Calculated properties

InGaZnO₄ quenched into the amorphous state at 270 K ps⁻¹, In atom (bonded to 5 O; 3.90 Å from the defect) at interstitial H (charge -1; as H on metal; nearest metals Zn at 1.6 Å, Zn at 1.8 Å, In at 2.7 Å, Zn at 3.2 Å and Zn at 3.6 Å)
functional: LAK on r²SCAN geometries
remark: such values missed their lab check, which had only other elements; a learned potential made the glass; the structure isn't a minimum in HSE06; usually not the lowest form at this charge
C_Q(¹¹⁵In): -229 MHz